First-principles data

formula & case & method & remark & adsorption energy before reaction (negative if bound) [eV] & reaction energy (from the separated reactants to the separated products) [eV] & reaction energy (from the separated reactants to the separated products, at the best site found) [eV] & reaction energy (from the separated reactants to the adsorbed products, before desorption) [eV] & desorption energy of the gaseous product [eV] \\
\hline
α-cristobalite SiO2(101) surface with 4.9 single silanol groups/nm² & reaction O-H* + SiMe2(OMe)2 → O-SiMe2(OMe)* + MeOH (first ligand exchange), slab area 1.63 nm² per cell & HSE06-D3(BJ)//r2SCAN+rVV10 & not checked against measurements & -1.00 & -0.60 & -0.75 & -1.24 & 0.64 \\